DFT results

L12 Pt3Sn (#221), (111) surface / r²SCAN / r2SCAN E_ads(H2S, molecular): -0.64 eV
SrLa3Cr2Ru2O12 (#1), (010) surface / r²SCAN / γ_surf: 1.44 J m⁻²
LiSr2Zn2GaN4 (#4) / r²SCAN / E_f: -0.57 eV atom⁻¹
RaNiO3 (#194) / r2SCAN+U / magnetization M: 0.00 μB/atom